DFT results

Compound, Symmetry, Case, Functional, Remark, Result
Re7V2, P-3m1, under biaxial strain of -0.8% in the (0001) plane, HSE06, -, electronic DOS in a window of about ±0.2 eV centered on the Fermi energy 0.586 states/eV per atom; elastic strain energy 3.767 meV per atom; average in-plane stress (σxx + σyy)/2 (tensile > 0) -4.867 GPa
Cu3Co5, R-3m, under biaxial strain of +2.25% in the (0001) plane, PBEsol, -, electronic DOS in a window of about ±0.2 eV centered on the Fermi energy 1.067 states/eV per atom; spin polarization near the Fermi level -70.70 %; highest spin magnetic moment among all atomic sites 1.744 μ_B; elastic strain energy 12.56 meV per atom; average in-plane stress (σxx + σyy)/2 (tensile > 0) 9.067 GPa
Ga2In3Sb5, C2/m, -, r2SCAN, -, electronic DOS in a window of about ±0.2 eV centered on the Fermi energy 0.569 states/eV per atom
Sc5Sb4S, I4/m, -, HSE06, -, electronic DOS in a window of about ±0.2 eV centered on the Fermi energy 0.213 states/eV per atom
CoMn3Y2Si4, P-4m2, -, LDA, -, electronic DOS in a window of about ±0.2 eV centered on the Fermi energy 0.784 states/eV per atom; spin polarization near the Fermi level -41.00 %; highest spin magnetic moment among all atomic sites 1.855 μ_B
MnCoNi6, Pmm2, "+1.5% uniaxial strain along [001], other dimensions held", PBEsol, -, "electronic DOS in a window of about ±0.2 eV centered on the Fermi energy 1.192 states/eV per atom; spin polarization near the Fermi level -56.21 %; highest spin magnetic moment among all atomic sites 3.072 μ_B; elastic strain energy 2.388 meV per atom; σ (uniaxial, tension positive) 4.914 GPa"
La, I4/mmm, -, PBEsol, -, electronic DOS in a window of about ±0.2 eV centered on the Fermi energy 1.947 states/eV per atom; average electron speed at the Fermi level 4.049 10⁵ m/s
BaPb2, P6/mmm, -, HSE06, -, electronic DOS in a window of about ±0.2 eV centered on the Fermi energy 0.562 states/eV per atom; average electron speed at the Fermi level 6.152 10⁵ m/s
PdCoY2C, P4/mmm, under biaxial strain of +2% in the (001) plane, LDA, -, electronic DOS in a window of about ±0.2 eV centered on the Fermi energy 0.481 states/eV per atom
FePtNi2Si5, Imm2, -, PBEsol, -, electronic DOS in a window of about ±0.2 eV centered on the Fermi energy 0.509 states/eV per atom; spin polarization near the Fermi level -3.40 %
CoB, Pnma, +3% shear strain between [100] and [010], r2SCAN, "doubtful: the average over energy may be far from the value at the Fermi level itself, and can even change the other way", electronic DOS in a window of about ±0.2 eV centered on the Fermi energy 0.188 states/eV per atom
RuCs2Cl5Br, I4mm, -, MS-PBEl, -, electronic DOS in a window of about ±0.2 eV centered on the Fermi energy 0.553 states/eV per atom; spin polarization near the Fermi level -100 %; highest spin magnetic moment among all atomic sites 1.477 μ_B